## Ba2Pt3Ag8Cd6 in R-3m
DFT (r2SCAN) results
net magnetization: 0.0 μB per atom

## La3SiPI2 in P21/m
r2SCAN+rVV10 results
ρ: 5.01 g/cc
formation energy with respect to competing phases: 43 meV/atom
E_coh per atom: 4.91 eV atom⁻¹

## double perovskite Sr2InTaO6, (001) facet
DFT (r2SCAN) results
surface energy γ: 1.3 J/m^2

## RbAc6P5Te2 in R-3m, (0001) facet
DFT (r2SCAN) results
ionization potential: 1.9 eV

## SrAl2C2 in Fddd
DFT (r2SCAN) results
ρ: 3.94 g/cc
formation energy with respect to competing phases: -17 meV/atom
E_coh per atom: 5.08 eV atom⁻¹

## BiAlWO6 in P3
DFT (r2SCAN) results
K_0: 91 GPa

## Ba23Sr6ZnO30 in P1, compare: mixture
RPBE results
RPBE equilibrium volume: 21.54 Å³ per atom
E_form (GGA-RPBE): -2.343 eV atom⁻¹

## CaHf2ZrN4 in R-3m, (01-15) facet
DFT (r2SCAN) results
electron work function: 2.1 eV

## Ti4F15 in P21
r2SCAN+U+rVV10 results
V/N: 17 Å³ per atom

## Pd4PtIn2Al in Pbam
r2SCAN+rVV10 results
net magnetization: 0.0 μB per atom

## Na2PtCuSn2 in P3m1
DFT (r2SCAN) results
K_0: 49 GPa

## Mg2Cd3TeS4 in I-4m2
hybrid DFT (HSE06) results
calculated bandgap: 1.8 eV

## LuSc4RhPd3Cu in P4/nmm
DFT (r2SCAN) results
ρ: 7.77 g/cc
formation energy with respect to competing phases: 41 meV/atom
E_coh per atom: 4.99 eV atom⁻¹
DOS at the Fermi level: 0.65 per eV per atom

## NaSrPd4Si4 in P4mm
DFT (r2SCAN) results
formation enthalpy: -0.6 eV atom⁻¹

## V12Ni8GeSi3 in R-3m
DFT (r2SCAN) results
K_0: 197 GPa

## TmTiGe in P4/nmm, (001) facet
DFT (r2SCAN) results
electron work function: 2.8 eV

## SrAu2Zn9 in I41/amd
DFT (r2SCAN) results
average energy of a set of vacancies: 0.88 eV

## Ti2TaC2N in P63/mmc, (10-11) surface
DFT (r2SCAN) results
surface energy γ: 2.6 J/m^2

## YZr2O5Cl in P-3m1
r2SCAN+rVV10 results
K_0: 84 GPa

## LiNi4CrO6 in C2/m
r2SCAN+U+rVV10 results
V/N: 9 Å³ per atom

## LaReO4(CO3) in Pca21
r2SCAN+rVV10 results
V/N: 16 Å³ per atom

## Cs6SbTe5O11F7 in P-1
hybrid DFT (HSE06) results
calculated direct gap E_g^dir: 5.06 eV
calculated band gap including spin-orbit coupling: 5.01 eV

## CaLaGe3 in Cmcm
DFT (r2SCAN) results
shear modulus: 27 GPa
Young modulus: 70 GPa

## Pt2Sb3 in R-3, (10-10) facet
DFT (r2SCAN) results
surface energy γ: 0.7 J/m^2